HSE06 on r2SCAN geometries run on In-Zn-O in the amorphous phase (In:Zn at. ratio 2:1), In atom (bonded to 7 O; 3.89 Å from the defect) at interstitial H (charge -1; as H on metal; nearest metals In at 1.8 Å, Zn at 2.2 Å, Zn at 2.5 Å, In at 2.7 Å and In at 3.0 Å) (remark: such values missed their lab check, which had only other elements; a learned potential made the glass; usually not the lowest form at this charge; includes a lasting rearrangement of the glass) finished: quadrupole coupling C_Q of ¹¹⁵In = -93 MHz
r2SCAN+rVV10 run on 6-coordinate surface site on α-AlF3(01-12), top Al atom (originally bonded to 6 F) carrying 3 SCH3 (the surface has 3 F fewer), 1.92 nm² cell (remark: a state may be metastable) finished: Bader charge of the Al atom = 2.48 e, total Bader charge of the ligands = -2.15 e, outward displacement of the Al atom = 0.73 Å, length of the Al atom's shortest bond to the surface = 1.80 Å, number of the Al atom's remaining bonds to the surface = 2
harmonic transition-state theory on r2SCAN+rVV10//rev-vdW-DF2 run on reaction Al(CH3)(Cp)* → Al(CH3)* + (Cp)* on Al/Ir-terminated IrAl(110) (remark: the same calculation in rev-vdW-DF2 missed its lab check on barriers; an adsorbate's ring lies on the surface, and has nearly left its metal) finished: log10 of the forward rate constant in s⁻¹ (200 °C) = 7.8, log10 of the forward rate constant in s⁻¹ (300 °C) = 8.8, log10 of the forward rate constant in s⁻¹ (400 °C) = 9.5
DD-RSH-CAM run on luzonite-type AlGa3As4, gold atom occupying an aluminum lattice site, an ordered alloy finished: zero phonon line (electron capture at charge -1) = 1.04 eV, relaxation energy (electron capture at charge -1) = 0.17 eV, mean phonon energy (electron capture at charge -1) = 20 meV, lower bound on the Huang Rhys factor (electron capture at charge -1) = 8.2, classical barrier to nonradiative capture (electron capture at charge -1) = 1.12 eV, emission peak if radiative (electron capture at charge -1) = 0.87 eV
RPBE ΔSCF on r2SCAN+rVV10 geometries run on pristine Ir(111), I atom (bonded to Ti, and to 2 Ir of the surface; one of 2 alike) of intact adsorbed TiI4, coverage 0.98 per nm² (remark: not checked against measurements; partly dissociated, with a bond stretched by over 18%; at best metastable, as a reacted form is lower) finished: core-level I 3d5/2 binding-energy shift (relative to I bonded to Ti in gaseous titanium tetraiodide, after adding the adsorbate-free surface's work function) = -0.99 eV
DFT-r2SCAN run on Ge dangling bond backed by Si_2Ge, with added F, in the interface region of SiO2 on a strain-relaxed Si0.5Ge0.5(001) substrate, 0.5 Å into the Si0.5Ge0.5 from interface 2 (remark: one site in one model; the site was built around H, so may be tight; a lower structure may be missing; not checked against measurements) finished: passivation reaction energy (negative if exothermic) exchanging atoms with F2 molecules (Fermi level at mid-gap of Si0.5Ge0.5) = -3.73 eV, passivation reaction energy (negative if exothermic) from HF, releasing 1/2 H2 (Fermi level at mid-gap of Si0.5Ge0.5) = -0.91 eV
r2SCAN+rVV10 run on free-standing SnO2 in the rutile structure (P42/mnm, (110) slab, thickness = 4 cation layers), 2×1 cell, with 1 × (O replaced by 2 F) on each face per 43 Å² cell (remark: not checked against measurements) finished: mean bond length of O bound to 3 cations (at the surface) = 2.06 Å, mean Bader charge of O bound to 3 cations (at the surface) = -1.28 e
r2SCAN molecular dynamics run on initially bare Si(111), with adatoms and rest atoms (2×2), then modified (added H: 1.3 per nm²), recoil ejection of SiH from the surface, kick along the outward normal to the group SiH as a whole, which has 3 Si-Si bonds to the surface and whose Si lies 1.49 Å below the highest atom, 1.54 nm² cell at 0 K, one trajectory after a recoil of 9.114 eV finished: largest displacement in the slab (as the SiH comes clear) = 0.74 Å
B3LYP-D4/C-PCM run on first intermediate in the aqueous cleavage of the Si-C bond of Si(OH)F2-CH3 (a cluster model of a low-k organosilicate) by F⁻ with NH4⁺, 3 further explicit waters, etchant at 1 mol/L, its parts already together, associative path; at this point: adduct finished: Si-C distance (bond to the leaving group) = 1.863 Å
harmonic transition-state theory on optB88-vdW//rev-vdW-DF2 run on the reaction SiH2I2* → SiH2I* + I* on Si-terminated tetragonal WSi2(112) precovered with 5.6 I per nm², 1.24 nm² cell (remark: the same calculation in rev-vdW-DF2 missed its lab check on clean surfaces' barriers; the surface itself rearranges; the layer rearranges into a higher form than its reference, and a lower one may exist; an adsorbed state may be short-lived; the layer has a lower arrangement that the search missed; may include a further rebuilding of the surface) finished: log10 of the backward rate constant in s⁻¹ (300 °C, per site at unit coverages) = 1.5
G0W0@ωB97X-D3(BJ)//ωB97X-D3(BJ) run on gaseous TiCp2Cl, name: chlorobis(cyclopentadienyl)titanium (remark: not checked against measurements) finished: binding energy of occupied level 13 (counted from the highest, with levels of like energy grouped) = 17.8 eV, binding energy of occupied level 14 (counted from the highest, with levels of like energy grouped) = 18.2 eV, binding energy of occupied level 15 (counted from the highest, with levels of like energy grouped) = 22.7 eV, binding energy of occupied level 16 (counted from the highest, with levels of like energy grouped) = 22.8 eV, binding energy of occupied level 17 (counted from the highest, with levels of like energy grouped) = 27.2 eV
DFT-PBEsol run on zinc-blende-type AlN alloyed with Ca and Sn at cation fractions of 25% and 25%, respectively, stress-free, one quasi-random Al24Ca12Sn12N48 cell (remark: not checked against measurements) finished: energy relative to the wurtzite phase = 68.1 meV per formula unit
RPBE run on regular Si-O bond in the near-interface region of SiO2 on the (001) surface of Si0.75Ge0.25 strained to Si, 0.8 Å into the amorphous SiO2 from interface 1, total charge 0, reaction: Si-O + NH3 → Si-NH2 + H-O (remark: one path at one site in one model; may include a change elsewhere in the stack; not checked against measurements) finished: forward barrier = 2.23 eV, reverse barrier = 0.32 eV, reaction energy (final less initial state) = 1.91 eV
rev-vdW-DF2 run on CH2CH2OH adsorbed on Rh(111) precovered with 1.9 acac per nm², 1.57 nm² cell, acac: acetylacetonate (remark: this method missed its lab check on clean surfaces) finished: formation energy (against CH4(g), H2O(g) and H2(g)) = 1.15 eV
harmonic transition-state theory on rev-vdW-DF2 run on reaction Si2Cl6* → 2 SiCl3* on Si-terminated IrSi(011) (axes b < a < c) precovered with 2.5 CH2CHCH2 per nm², 1.57 nm² cell (remark: this method missed its lab check on clean surfaces' barriers; the barrier may be too high, as the path starts above the reactants' lowest state; the barrier may be too low, as DFT didn't follow the whole path; may be too fast, as any rise to the separated fragments isn't counted) finished: log10 of the forward rate constant in s⁻¹ (200 °C) = -9.8, log10 of the forward rate constant in s⁻¹ (300 °C) = -5.5, log10 of the forward rate constant in s⁻¹ (400 °C) = -2.5, log10 of the reaction probability per collision from the gas (300 °C, if the layer doesn't block it) = -18.4
ωB97X-D3(BJ) run on product complex for the gas-phase ligand-exchange reaction BH(CH3)2 + AlH3 → BH2CH3 + AlH2(CH3), singlet finished: H-Al Mayer bond order (additional bond between the two reactants) = 0.44, total Hirshfeld charge on the first reactant's atoms = -0.27 e